{"formula": "cubic Y2O3", "sg": "Ia-3", "case": "Al on Y's site next to a vacancy of O, charge 0, on the Y site with 6 O at 2.25 to 2.33 Å", "xc": "r²SCAN", "remark": "such values missed their lab check, which had only other elements", "initial-state Y 3d core-level shift (CLS) in binding energy vs. pristine bulk, mean over 2 atoms 2.9 Å from the defect centre [eV]": 0.01, "initial-state ΔBE(Y 3d) vs. defect-free crystal (single atom at r = 3.1 Å from defect center) [eV]": 0.24, "initial-state ΔBE(Y 3d) vs. defect-free crystal (single atom at r = 3.6 Å from defect center) [eV]": -0.09, "initial-state ΔBE(Y 3d) vs. defect-free crystal (single atom at r = 3.7 Å from defect center) [eV]": 0.18, "initial-state ΔBE(Y 3d) vs. defect-free crystal (single atom at r = 3.8 Å from defect center) [eV]": -0.12, "initial-state ΔBE(Y 3d) vs. defect-free crystal (single atom at r = 3.9 Å from defect center) [eV]": 0.17}